[r2SCAN] CaZnTa2N2O4 (space group No. 121): enthalpy of mixing ΔH_mix from the I4/mcm end members CaTaNO2 and ZnTaNO2 = -3.578 meV per atom
[r2SCAN] CrFe2Al (space group P4/mmm), W substituting for Cr, 1 in 8 (remark: doubtful: the cells may be in different spin or electronic states, so their differences needn't come from the stated change): DOS within ~0.4 eV of EF = 0.694 states/eV per atom, spin polarisation near the Fermi level = 32.89 %, cell spin magnetic moment = 8.777 μ_B, largest on-site spin moment = 1.399 μ_B
[HSE06] CaPd4In2, film with its surfaces parallel to the (100) planes, about 8 Å thick (on the ordered crystal's own axes), with Ga for the outermost In: electron work function = 4.31 eV
[r2SCAN] SrAuSi (space group P-6m2), Pb substituting for Si, 1 in 8: lattice constant a = 4.359 Å, unit-cell edge length c = 4.593 Å, average nearest-neighbor distance at the 3-coordinate dopant site = 2.799 Å, ΔV/V (per-atom volumes) = 2.484 %